ωB97M-V/SMD//B3LYP-D4 gives the first transition state in the aqueous cleavage of the Si-As bond of SiH2(OH)-AsH2 (a cluster model of arsenic-doped silicon) by NH2O⁻ (3 further explicit waters, etchant at 1 mol/L, associative path; at this point: Si-O forms) a Si-As Wiberg bond order (bond to the leaving group) of 0.92, an intrinsic atomic orbital charge on the central Si of 0.98 e, an intrinsic atomic orbital charge on the leaving As of -0.14 e and a Si-O Wiberg bond order (forming bond) of 0.16.